Simulation summary

LDA run on cubic Co2Yb (Fd-3m), ε_biax = +3% in the (001) plane (remark: 4f moments left out) finished: net spin moment = 0.46 μ_B/atom
PBEsol+SOC run on tetragonal Al4Co5Ge (P4/mmm) finished: net spin moment = 0.12 μ_B/atom
PBEsol run on monoclinic Na2Ni3 (C2/m) finished: net spin moment = 0.21 μ_B/atom
PBEsol run on rhombohedral F6InNi (R-3), +3% uniaxial strain parallel to [0001] finished: net spin moment = 0.12 μ_B/atom
r2SCAN run on tetragonal As2BaCrNi (I-4m2), under an applied pressure of 4 GPa (remark: doubtful) finished: net spin moment = 0.40 μ_B/atom
r2SCAN run on tetragonal CaMnSn (P4/nmm), lattice fixed to that of CaRhSn finished: net spin moment = 1.45 μ_B/atom
HSE06 run on monoclinic Ba2CrO6Sb (C2/m), lattice fixed to that of Sr2CrSbO6 finished: net spin moment = 0.30 μ_B/atom
PBEsol run on hexagonal InMn (P6/mmm), -1% uniaxial strain parallel to [11-20] finished: net spin moment = 1.38 μ_B/atom